Calculated properties

Task: estimate the optB88-vdW result for 2H-SnS2 [P-3m1].
Answer: volume 23.5 Å³ per atom

Q: What does DFT-PBEsol give for wurtzite magnesium telluride [#186] (-3.6% biaxial strain in (0001), no Poisson relaxation) (remark: without LO-TO splitting)?
A: The top optical phonon is 292 cm⁻¹.

Task: estimate the r2SCAN+rVV10 result for TaVN2 [#123] (at 2.5 gigapascals).
Answer: density of states within about 0.2 eV of the Fermi level 0.694 states/eV per atom and mean Fermi velocity 4.902 10⁵ m/s

Task: estimate the DFT-PBE result for HfCrNbN3 [#107] (keeping the HfTiNbN3 lattice).
Answer: resistivity times mean free path, ρλ (in the basal plane) 6.645 10⁻¹⁶ Ω m²